Calculated properties

DD-PBE0 on HSE06 geometries predicts that a Ga-for-Al substitution complexed with a Mg-for-Al substitution in wurtzite aluminum nitride (charge 0, spin 1/2, about Cs symmetry, nucleus: N with 3 Al at 1.88 to 1.89 Å and 1 Ga at 1.95 Å, 2.99 Å from the atom with the most spin) has a ¹⁴N isotropic hyperfine coupling constant of 2.60 MHz, a nitrogen-14 anisotropic hyperfine parameter (A∥ − a)/2 of 3.61 MHz, a quadrupolar coupling constant CQ for nitrogen-14 of 1.41 MHz and a net unpaired spin inside the atomic Voronoi polyhedron of 0.065 electrons.